Formula & Symmetry & Theory & Result \\
\hline
LiMn$_{2}$P$_{3}$O$_{10}$ & P2$_{1}$/m & r2SCAN+U & free path beyond which half of the heat is carried at 300 K by the Boltzmann equation in r2SCAN+U 23.5 nm; share of the heat-carrying phonons' scattering that is by four-phonon collisions at 300 K by the Boltzmann equation in r2SCAN+U 15.7 % \\
NbIBr$_{2}$Cl & C2/m & r2SCAN+rVV10 & energy of formation -1.07 eV/atom \\